Computed values

[PBEsol on r2SCAN geometries] TiSi2 (space group Fddd), S on Si's site at the stacking fault on (001), with a shift of 1/4[110], axes b < a < c (remark: not checked against measurements): E_seg at the site nearest the fault plane, negative for binding = -0.149 eV
[r2SCAN+rVV10//rev-vdW-DF2] adlayer of Me-amd on Al-terminated RuAl(100), 1.07 nm² cell, Me-amd: N,N'-dimethylacetamidinate (remark: not checked against measurements; a forced packing, past saturation): coverage-dependent average formation energy per adsorbate, θ = 4.7 nm⁻², relative to CH₄, NH₃ and H₂ in the gas phase = 3.91 eV, coverage-dependent average formation energy per adsorbate, θ = 5.6 nm⁻², relative to CH₄, NH₃ and H₂ in the gas phase = 5.23 eV
[r²SCAN] tetragonal (P42/nmc) HfO2 with Nb on 3.12% of the cation sites and N on 1.56% of the anion sites, stress-free, one quasi-random Hf31NbO63N cell (remark: not checked against measurements; the tetragonal cell is distorted, and is tetragonal only on average): ⟨ε_∞⟩ = 4.77
[r2SCAN+rVV10] initially bare amorphous InGaZnO4, after replacing 12.0 O per nm² by S, 1.16 nm² cell (remark: a rebuilt layer, which a real surface needn't reach; one patch of a glass that a learned potential made; the slab may be too thin): mean Bader charge (added S bonded to 1 Ga, 1 In and 2 Zn, with at least one of those over 0.6 Å above it) = -0.98 e, mean S-Ga bond length (added S bonded to 1 Ga, 1 In and 2 Zn, with at least one of those over 0.6 Å above it) = 2.379 Å, mean S-In bond length (added S bonded to 1 Ga, 1 In and 2 Zn, with at least one of those over 0.6 Å above it) = 2.746 Å, mean S-Zn bond length (added S bonded to 1 Ga, 1 In and 2 Zn, with at least one of those over 0.6 Å above it) = 2.345 Å